compound; system; method; remark; result
reaction [WO₂(C₂H₄NO₂)(OH)₂]⁻ + C₂H₅NO₂ ⇌ [WO₃(C₂H₄NO₂)(C₂H₅NO₂)]⁻ + H₂O in aqueous solution; ligand, in any protonation state: glycinate; r2SCAN-D4/SMD//B3LYP-D4 with no outer waters; not checked against measurements, and ωB97M-V/SMD's mean absolute error on binding constants is 9.3 log units; log K at 25 °C -0.6
aqueous complexation reaction [Ge(OH)₆]²⁻ + C₇H₆O₃ = [Ge(C₇H₄O₃)(OH)₄]²⁻ + 2 H₂O; ligand, in any protonation state: salicylate; ωB97M-V/SMD//B3LYP-D4 with no outer waters; not checked against measurements, and ωB97M-V/SMD's mean absolute error on binding constants is 9.3 log units; "log K at 25 °C 13.7; ΔrG⦵(25 °C) -77.9 kJ/mol"